r2SCAN+rVV10 predicts that a free-standing (001) film of 7 cation layers cut from monoclinic (P21/c) Hf0.5Zr0.5O2 (Hf and Zr in alternate planes, bare) (remark: not checked against measurements) has an effective co-ordination number of cation layer 1, counting inwards from the face whose vacuum level is higher of 4.9, an effective co-ordination number of cation layer 2, counting inwards from the face whose vacuum level is higher of 6.4, an effective co-ordination number of cation layer 3, counting inwards from the face whose vacuum level is higher of 6.6, an effective co-ordination number of cation layer 4, counting inwards from the face whose vacuum level is higher of 6.6, an effective co-ordination number of cation layer 5, counting inwards from the face whose vacuum level is higher of 6.6 and an effective co-ordination number of cation layer 6, counting inwards from the face whose vacuum level is higher of 6.3.
r2SCAN+rVV10 predicts that a Pca2_1 ZrO2 (001) slab in vacuum (6 cation layers) (c as polar axis, N and F replacing O on the (+) and (−) surfaces respectively, 1 each per 27 Å² cell) (remark: not checked against measurements) has an effective coordination number (ECN) in cation layer 1, counting from the positively polarised face of 5.1, an effective coordination number (ECN) in cation layer 2, counting from the positively polarised face of 6.7, an effective coordination number (ECN) in cation layer 3, counting from the positively polarised face of 6.7, an effective coordination number (ECN) in cation layer 4, counting from the positively polarised face of 6.8, an effective coordination number (ECN) in cation layer 5, counting from the positively polarised face of 6.6 and an effective coordination number (ECN) in cation layer 6, counting from the positively polarised face of 5.7.
r2SCAN+rVV10 predicts that an unsupported 5-cation-layer HfO2 (211) slab cleaved from the antipolar Pbca phase (orientation given in the axes of a 10.0 × 5.2 × 5.0 Å cell, both faces clean) (remark: not checked against measurements) has a mean effective coordination number CN_eff for cation plane 1 from the top surface and its counterpart from the bottom surface of 5.7, a mean effective coordination number CN_eff for cation plane 2 from the top surface and its counterpart from the bottom surface of 6.9 and a mean effective coordination number CN_eff for cation plane 3 from the top surface and its counterpart from the bottom surface of 6.9.
r2SCAN+rVV10 gives a free-standing brookite TiO2(001) slab with 6 cation layers (clean surfaces, biaxial strain ε = -2%, indices of the 9.2 × 5.4 × 5.1 Å bulk cell) (remark: not checked against measurements) a mean effective coordination number CN_eff for cation plane 1 from the top surface and its counterpart from the bottom surface of 4.4, a mean effective coordination number CN_eff for cation plane 2 from the top surface and its counterpart from the bottom surface of 5.8 and a mean effective coordination number CN_eff for cation plane 3 from the top surface and its counterpart from the bottom surface of 5.8.